Simulation summary

Compound, Space group, System, Functional, Remark, Energy relative to the fcc structure [meV/atom]
dhcp Pd, "P63/mmc, no. 194", -, PBEsol, -, 13.06
hexagonal close-packed Pb, -, relaxed from C2/m, LDA, doubtful, 4.33
hcp Au, "P63/mmc, no. 194", -, PBEsol, doubtful, 3.17
4H-Cu, P63/mmc, -, HSEsol, doubtful: it includes the strain energy of another functional's geometry, 7.57
Pt, R-3m, -, RPA@r2SCAN, -, 92.47